Calculations on the reaction Si2H6 → SiH2(SiH3)* + H* (opening one of the surface's Si-Si bonds) on H-passivated Si(110) with a single H bonded to every outermost Si atom (10 Pa gas pressure, 1.25 nm² cell) with transition-state theory on r2SCAN+rVV10 (remark: this method missed its lab check on sticking probabilities; with estimated vibrations) yield a log10 of the first-order pre-exponential factor for reaction of the adsorbed species in s⁻¹ at 250 °C of 11.7 and a log10 of the first-order rate constant for reaction of the adsorbed species, in s⁻¹, at 250 °C of -11.8.
With r2SCAN+rVV10//rev-vdW-DF2, we obtain for the reaction Mo(NH2)Cp2* → MoCp2(NH)* + H* on Mo/N-terminated β-Mo2N(001) (remark: this method puts whole depositions too far uphill; the program warned about an electronic state) a surface reaction energy ΔE, each adsorbate in its own cell of -0.07 eV.
Calculations on Cu on a lattice site in diamond-cubic germanium (Fd-3m) (total magnetic moment 2 μB for q = -1 and 1 μB for q = -2) with HISS (remark: the spin is unsure; such barriers missed their lab check, and real ones can be far lower) yield a Marcus electron-capture barrier, q = -1 of 0.68 eV.
With transition-state theory on rev-vdW-DF2//r2SCAN+rVV10, we obtain for the reaction Ru(tmm)(CO)3 → Ru(tmm)(CO)2* + CO* (Ru(tmm)(CO)3 = tricarbonyl(trimethylenemethane)ruthenium) at a full inhibitor layer of HCOOH (bound by HCOOH → CHO2* + ½ H2; 5.6 per nm²), less one molecule per cell, on bare TiN(100) slab (10 Pa gas pressure, 1.78 nm² cell) (remark: not checked against measurements; from a constrained structure, not a true saddle; its electronic state is in doubt; the product can fall back, so it assumes a further step that takes 1 s; the top may be a constrained point on the way into the layer; with estimated vibrations) a lg(r_net / s⁻¹) per site, competing pathways excluded, T = 150 °C of -17.0, a lg(r_net / s⁻¹) per site, competing pathways excluded, T = 250 °C of -16.3 and a lg(r_net / s⁻¹) per site, competing pathways excluded, T = 350 °C of -15.9.